Within PBEsol on rescaled r2SCAN geometries, brittle cleavage along a (10-10) sheet of C solutes occupying Al lattice sites in aluminium nitride (AlN) (space group P63mc) (wurtzite phase, C areal density 1.62 nm⁻², i.e. 1 per 4 in-plane primitive cells, no net charge, cleavage between atomic layers separated by 1.79 Å, mixed Al/N termination on each side) (remark: not checked against measurements; may depend on the slab's thickness) is found to have a relaxed ΔW_sep per C atom (bulk-to-surface E_seg, negative if embrittling) of -3.65 eV, a change in relaxed work of separation ΔW_sep/W_sep,0 relative to the pure crystal of -20.1 % and a relaxed cleavage energy (sum over both faces) of 3.75 J m-2.